formula, symmetry, case, functional, result, expt.
monoclinic ordered WS0.5Se1.5, C2/m, sheared by +4.5% between the [010] and [100] axes, GFN1-xTB (tight binding), reciprocal of the direction-averaged inverse hole effective mass 0.769 m_0; total energy per atom referenced to zero strain 1.927 meV per atom; σ_shear 0.695 GPa, -
wurtzite InSb, -, -, GGA-PBE, second-order elastic constant C44 15.93 GPa; isotropic Poisson ratio (VRH) 0.282; HV (empirical estimate) 2.914 GPa; longitudinal sound velocity vl (polycrystalline) 3.417 km s⁻¹; isotropic aggregate VS 1.883 km s⁻¹; ΘD (elastic) 189.0 K, "InSb (F-43m): longitudinal speed of sound = 3.59 km/s (293 K), transverse speed of sound = 1.91 km/s (293 K); InSb (sphalerite, F-43m): Poisson's ratio = 0.27; InSb (zincblende, F-43m): Knoop hardness = 223 kgf/mm² (300 K), Debye temperature = 200 K (from elastic constants)"
tetragonal PbSn, I-4m2, at 4 GPa, GGA-PBE, relative volume variation -7.682 %, -
AgZn2InSe4, I-42m, at 0.5 GPa, GGA-PBE, reciprocal of the direction-averaged inverse hole effective mass 0.134 m_0, -